Calculated properties

MACE-MPA-0 (machine-learned potential) predicts that KSbO2 in No. 166 has a volume of 17.3 Å³ per atom.